First-principles data

crystal & symmetry & case & functional & remark & result \\
\hline
wurtzite AlN doped with 8.33% In on the cation sites & - & stress-free, one quasi-random Al44In4N48 cell, lowest unconstrained path found for polarization reversal in 48 formula units & r2SCAN+rVV10 & not checked against measurements & switching barrier E$_b$ 92.8 meV per formula unit \\
underdense amorphous InGaZnO$_4$ of density 5.53 g/cm³ & - & O atom (bonded to 1 In and 2 Zn; 2.68 Å from the defect) at interstitial H (charge +1; as a hydroxyl; nearest metals Zn at 2.4 Å, Zn at 2.4 Å, Zn at 2.4 Å, Ga at 2.4 Å and In at 2.7 Å) & DFT (r2SCAN) & such values missed their lab check; a learned potential made the glass & oxygen-17 quadrupolar coupling C_Q 5.59 MHz; η$_Q$ 0.69 \\
individual Ti adatom on top of the second pseudomorphic Ti layer on Ta(110) & - & - & transition-state theory on r2SCAN+rVV10 with PBEsol's prefactor & not checked against measurements; the added element's arrangement is assumed & hopping rate per path in the second easiest direction at 25 °C 4.4e+06 s⁻¹; hopping rate per path in the second easiest direction at 100 °C 5.3e+07 s⁻¹; hopping rate per path in the second easiest direction at 250 °C 9e+08 s⁻¹; hopping rate per path in the second easiest direction at 400 °C 4.4e+09 s⁻¹ \\
bare TiN(100) & - & reaction Ru(EtCp)2 → C14H17Ru* + H* (by C-H scission, on the surface's metal atoms; Ru(EtCp)2 = bis(ethylcyclopentadienyl)ruthenium) at a full inhibitor layer of N,N-dimethylaniline (bound by PhNMe2 → C8H10N* + ½ H2; 2.2 per nm²), 1.78 nm² cell, gas at 10 Pa & transition-state theory on rev-vdW-DF2//r2SCAN+rVV10 & not checked against measurements; a higher saddle may lie on the way; its electronic state is in doubt; with estimated vibrations & Arrhenius activation energy E$_a$ with the adsorbed state as initial state, T = 250 °C 3.09 eV; log10[k(250 °C)/s⁻¹] for the adsorbed precursor state reacting -16.3 \\
an adlayer of atomic Si on Si-terminated C49-TiSi2(021) (axes a < c < b) & - & 1.36 nm² cell & RPBE//rev-vdW-DF2 & not checked against measurements; lies above a mixture of thinner and denser layers in rev-vdW-DF2 & average formation energy per adsorbate with respect to SiH$_4$ and H$_2$ gases, 5.9 adsorbates/nm² -0.07 eV; average formation energy per adsorbate with respect to SiH$_4$ and H$_2$ gases, 7.4 adsorbates/nm² 0.00 eV; average formation energy per adsorbate with respect to SiH$_4$ and H$_2$ gases, 9.6 adsorbates/nm² 0.02 eV; average formation energy per adsorbate with respect to SiH$_4$ and H$_2$ gases, 11.1 adsorbates/nm² 0.03 eV \\
Br on Te's site in free-standing monolayer GaTe & - & - & hybrid DFT (HSE06) & such values missed their lab check & (+/0) level relative to the valence band maximum 1.48 eV; (+/0) level's depth below the conduction band minimum 0.69 eV; vacuum-referenced (+1/0) charge transition level -4.25 eV; (0/-) level relative to the valence band maximum 1.76 eV; (0/-) level's depth below the conduction band minimum 0.42 eV; vacuum-referenced (0/-1) charge transition level -3.97 eV \\
a-SiO$_2$ (4.1 OH/nm²) & - & etch step (*O)SiF3 + CF4(g) → *OCF3 + SiF4(g) (CF4 breaking the last Si-O back bond; once the site has reacted with 2 HF), at the Si that starts bonded to F at 1.56, F at 1.57, F at 1.57 and O at 1.60 Å, whose 1.60 Å bond breaks, 1.45 nm² cell & HSE06-D3(BJ)//r2SCAN+rVV10 & one patch of a glass that a learned potential made; one site of one small amorphous model; the surface is metastable, as it has a lower form & vacuum-aligned lowest unoccupied level of the product slab, free of gaseous products -1.75 eV \\
amorphous HfO2 with 6.7 OH per nm² & - & methoxo(methyl)bis(methylcyclopentadienyl)hafnium adsorbed on a full inhibitor layer of bis(dimethylamino)dimethylsilane (bound by SiMe2(NMe2)2 + H* → SiC4H12N* + C2H7N; 1.7 per nm²), 1.19 nm² cell, gas at 10 Pa & transition-state theory on optB88-vdW//r2SCAN+rVV10 & not checked against measurements; one patch of a glass that a learned potential made; with estimated vibrations & lg θ$_{eq}$ for molecular adsorption at 250 °C, with no reactions considered -6.4 \\
Ga$_2$O$_3$ bulk phase & C2/m & etch reaction 1/2 Ga2O3(s) + 3 CF3COOH(g) → Ga(CF3COO)3(g) + 1.5 H2O(g) & rev-vdW-DF2//r2SCAN+rVV10 & only r2SCAN+rVV10 has a lab check's verdict & overall reaction energy per atom removed 0.55 eV \\
Al$_3$Ru$_2$ & I4/mmm, no. 139 & migration of the nitrogen interstitial, in the fastest direction, within the (001) plane, under 1 bar each of NH3 and H2, as if the solution stayed dilute and no compound formed & PBEsol + harmonic transition-state theory on rescaled r2SCAN geometries and vibrations & not checked against measurements; reaching this path from the most stable site may cost more & log10 permeability in atoms/(m·s) at 100 °C -8.9; log10 permeability in atoms/(m·s) at 400 °C 5.5; log10 permeability in atoms/(m·s) at 800 °C 12.4 \\
NiSi & Pnma & B trapped at a vacancy of Ni, B next to 4 Si and 1 Ni & PBEsol on rescaled r2SCAN geometries & not checked against measurements & ZPE-uncorrected E$_{bind}$(B_i–vacancy) with attraction taken as positive 0.98 eV; vacancy trap binding energy for the boron interstitial (attraction positive, r2SCAN ZPVE included) 0.97 eV \\
SiCl3N(CH3)2 adsorbed on Si-terminated tetragonal WSi2(112) & - & - & RPBE//rev-vdW-DF2 & the same calculation in rev-vdW-DF2 missed its lab check & chemisorption or physisorption energy (negative if bound) 0.37 eV; E$_f$ vs. CH$_4$(g), NH$_3$(g), SiH$_4$(g), HCl(g) and H$_2$(g) 0.18 eV \\
amorphous-phase Al$_2$O$_3$, θ(F) = 7.2 nm⁻² & - & reaction Al(acac)2* + F* + Sn(acac)2(g) → Al(acac)3* + SnF(acac)(g) at a top Al atom (originally bonded to 2 O and 2 F), 1.11 nm² cell & RPBE//r2SCAN+rVV10 & not checked against measurements; a state may be metastable; crowded by its periodic images; one patch of a glass that a learned potential made; the surface is metastable, as it has a lower form & reaction energy of the ligand's uptake 0.13 eV \\
Pt$_5$P$_2$ & C2/c, no. 15 & r2SCAN structure, axes b < c < a & LAK + Boltzmann transport with a constant mean free path & not checked against measurements & transverse orbital magnetoresistance Δρ/ρ at Bλ = 100 T nm (averaged over three axes) 4.3 %; transverse orbital magnetoresistance Δρ/ρ at Bλ = 1000 T nm (averaged over three axes) 92 %; orbital Δρ/ρ (B ∥ I, three-axis average, Bℓ = 100 T nm) 1.8 %; orbital Δρ/ρ (B ∥ I, three-axis average, Bℓ = 1000 T nm) 33 % \\
surface decomposition of C$_2$H$_5$* to CH$_3$CH* + H* on the Si termination of tetragonal-phase MoSi$_2$(112) & - & - & harmonic transition-state theory on rev-vdW-DF2 & this method missed its lab check on barriers; the barrier may be too low, as DFT didn't follow the whole path & log10 k$_{fwd}$ (s⁻¹) at 200 °C -1.7; log10 k$_{fwd}$ (s⁻¹) at 300 °C 0.8; log10 k$_{fwd}$ (s⁻¹) at 400 °C 2.5; log10 of the reverse rate constant in s⁻¹ at 300 °C, per site at unit coverages 4.1 \\
single gas-phase pair of neutral S and K atoms & - & lowest electronic state found, relative to the separate atoms & scalar-relativistic r2SCAN & not checked against measurements & interaction energy at a separation of 0.45 Å 969.8 eV; interaction energy at a separation of 0.5 Å 729.2 eV; interaction energy at a separation of 0.6 Å 445.0 eV; interaction energy at a separation of 0.7 Å 293.3 eV; interaction energy at a separation of 0.8 Å 198.3 eV; interaction energy at a separation of 0.9 Å 129.7 eV \\
IrLaAs & I4$_1$md, no. 109 & r2SCAN structure & r2SCAN + Boltzmann transport with a constant mean free path & not checked against measurements & transverse orbital magnetoresistance Δρ/ρ at Bλ = 100 T nm (averaged over three axes) 1.7 %; transverse orbital magnetoresistance Δρ/ρ at Bλ = 1000 T nm (averaged over three axes) 46 %; orbital Δρ/ρ (B ∥ I, three-axis average, Bℓ = 100 T nm) 0.48 %; orbital Δρ/ρ (B ∥ I, three-axis average, Bℓ = 1000 T nm) 9.7 % \\
single Nb adatom on freestanding single-layer h-BN with an N-centred tetravacancy (central N and its three neighbours removed) & - & - & r2SCAN+rVV10 & not checked against measurements; the atom falls into the opening, which then holds it; leaving the opening costs more & permeation barrier across the sheet, referenced to the landing site 0.00 eV \\
zinc telluride & - & copper interstitial, with the pure elements as reservoirs & hybrid DFT (HSE06) & a lower state may be missing; the guest may have taken a host atom's site; not checked against measurements & defect formation energy at the valence band maximum (q = -1) 4.04 eV \\
5-atom copper nucleus on the clean distorted cubic TaN(100) surface & - & lowest form found, unreacted with the surface & DFT (PBEsol) & the same calculation in r2SCAN+rVV10 missed its lab check; a soft, vacancy-free slab, unlike the real crystal & energy gain per atom on clustering of isolated adatoms (positive if clustering is favorable) 0.76 eV; dissociation energy for loss of one atom as an isolated adatom 0.86 eV; E$_{form}$ per atom (vs. bulk metal) 0.93 eV; per-atom atomization energy of the supported cluster, to free atoms and the bare surface 3.15 eV; E$_{frag}$ (3 + 2 atoms, fragments adsorbed) 0.94 eV \\
initially bare wurtzite ZnO(10-10) with 1.5 O/nm² each replaced by 2 F & - & removal of one surface atom as ZnF2(g), 1.34 nm² cell & HSE06//r2SCAN+rVV10 & not checked against measurements; an upper bound & energy cost of removal at the easiest site found, with any ligands abstracted from the surface 2.99 eV \\
reaction SF$_4$Cl(g) + e⁻ → SF$_3$Cl(g) + F⁻(g) & - & - & r2SCAN-D4//ωB97X-D3(BJ) & not checked against measurements & thermochemical onset at 0 K -1.10 eV \\
Si(100)-(2×1):H with one H per dimer atom & - & reaction Si-H* + BCl3 → Si-Cl* + BHCl2, 1.18 nm² cell & r2SCAN+rVV10 & - & d$_{TS}$(Si–Cl) of the bond formed in the reaction 2.67 Å; d$_{TS}$(B–H) of the bond formed in the reaction 1.28 Å; d$_{TS}$(Si–H) of the bond cleaved in the reaction 1.73 Å; d$_{TS}$(B–Cl) of the bond cleaved in the reaction 1.89 Å; lower bound on the imaginary frequency of the transition state 150 1/cm; ZPE(TS) − ZPE(separated reactants) 0.04 eV \\
Cr3Si-type triniobium aluminide & - & r2SCAN structure & DFT (PBEsol) & the lattice has imaginary phonons at 295 K in one or more functionals & average Fermi velocity 2.89 ×10⁵ m/s \\
a-SiN:H with 20 at.% H (Si$_{44}$N$_{62}$H$_{26}$ model) & - & reaction Si-N + H2O → Si-OH + H-N of one molecule with one Si-N bond, lowest found in a search over such bonds & r2SCAN+rVV10 & this method missed its lab check on reaction energies; the glass is a bond-switching model; includes a lasting rearrangement of the glass & product-state energy with the free molecule plus empty glass as the zero of energy (negative = more stable) -1.56 eV \\
H-terminated Ge(110) (apart from the reaction site) & - & band of the rock of SiH3 bonded to Ge (2 modes per cell) at the reacting site before the step SiH3* → SiH* + H2(g) (at two bonded surface atoms (Ge-SiH3 and Ge-H)), 1.4 nm² cell & DFT (PBEsol) & - & harmonic vibrational frequency (intensity-weighted average) 465 1/cm \\
gas-phase reaction Ru(CO)4(N2) → Ru(CO)3(N2) + CO & - & - & a collision-limit estimate on ωB97M(2)//PBE0-D3(BJ) & not checked against measurements & log10 of an upper bound on the high-pressure rate constant in s⁻¹ at 200 °C 5.3; log10 of an upper bound on the high-pressure rate constant in s⁻¹ at 300 °C 7.6; log10 of an upper bound on the high-pressure rate constant in s⁻¹ at 400 °C 9.2 \\
single gas-phase pair of neutral H and B atoms & - & lowest electronic state found & scalar-relativistic r2SCAN & - & HOMO level at 0.05 Å separation -6.69 eV; HOMO level at 0.07 Å separation -6.74 eV; HOMO level at 0.1 Å separation -6.77 eV; HOMO level at 0.125 Å separation -6.74 eV; HOMO level at 0.15 Å separation -6.65 eV; HOMO level at 0.2 Å separation -6.31 eV \\
Al substituting for one Sc atom at a depth of 4.8 Å in Sc-terminated ScSi(010) & - & axes c < a < b & rev-vdW-DF2 & this method missed its lab check on pure metals; run without spin, though it may be magnetic & E$_f$(Al_Sc) with respect to solid Al and Sc 2.42 eV \\
gas-phase reaction BMeCl2 → BMeCl + Cl & - & - & PBE0-D3(BJ) & - & d$_{reactant}$(B-Cl), leaving ligand 1.751 Å; summed Wiberg-Mayer bond order to the departing ligand 1.21; relaxed bond stiffness (inverse compliance) of the bond being cleaved 335 N/m; Q$_{Bader}$(L), L = leaving ligand, reactant geometry -0.71 e; D$_e$ (frozen fragment geometries) 512 kJ mol⁻¹ \\
Pt3Ge2 & Cmcm & r2SCAN structure, axes a < c < b & DFT (PBEsol) & - & areal ballistic conductance for transport normal to the (111) plane 0.680 ×10¹⁵ S/m² \\
single gas-phase pair of neutral B and Mn atoms & - & lowest electronic state found, spin-unrestricted & scalar-relativistic r2SCAN & - & number of excess majority-spin electrons at a distance of 0.35 Å 0.00; number of excess majority-spin electrons at a distance of 0.4 Å 0.00; number of excess majority-spin electrons at a distance of 0.45 Å 0.00; number of excess majority-spin electrons at a distance of 0.5 Å 0.00; number of excess majority-spin electrons at a distance of 0.6 Å 2; number of excess majority-spin electrons at a distance of 0.7 Å 2 \\